Compound & Symmetry & Case & Theory & Remark & Result \\
\hline
VMoSiGe3 & Cm & - & r2SCAN & - & D$_{calc}$ 7.602 g/cm^3; average nearest-neighbour interatomic distance 2.617 Å; unit-cell parameter a 8.725 Å; b-axis lattice constant 3.259 Å; lattice parameter c 6.508 Å; conventional-cell β 112.0 deg \\
PtPdCo4 & F-43m & - & r2SCAN+rVV10 & - & magnetization M 1.42 μB/atom \\
AgCd$_2$Nb & P4/mmm, #123 & - & HSE06 & - & ΔE$_f$ 0.05 eV per atom \\
TlSbTeO$_6$ & P312, #149 & -2% biaxial strain in the (0001) plane & r2SCAN & - & E$_{strain}$ 10.46 meV/atom; mean biaxial stress (tension positive) -5.087 GPa \\
TiWN2 & Pmm2 & - & RPA@r2SCAN & - & ΔE$_f$ -1.06 eV per atom \\
TaVN2 & Pmm2 & - & optPBE-vdW & - & average DOS within approximately ±0.2 eV of the Fermi level 0.094 states/eV per atom \\
Ga$_3$Ir$_3$TiHf$_2$Mg$_3$ & Imm2, #44 & - & rev-vdW-DF2 & doubtful: it includes the strain energy of another functional's geometry & enthalpy of mixing ΔH$_{mix}$ from the F$\bar{4}$3m end members MgTiIrGa and MgHfIrGa -4.711 meV/atom \\
SnGaV$_4$C$_2$ & P$\bar{6}$m2, #187 & - & r2SCAN+SOC & - & atomic volume 12.5 Å³ per atom \\